| formula | space group | system | theory | remark | total magnetization of the cell [μB] | maximum site-projected spin moment [μB] |
|---|---|---|---|---|---|---|
| layered LiCoO2 | R-3m | substitutional Pb impurity at the Co site, +2% biaxial strain in the (0001) plane, 1/13 doping | PBE | doubtful: the moment doesn't fit the electron count, so bands are partly filled on this k-mesh | 0.859 | 0.103 |
| cotunnite-type BaCl2 | - | neutral Cl vacancy (12-fold site), 24-atom host supercell | r2SCAN | - | 1.003 | 0.024 |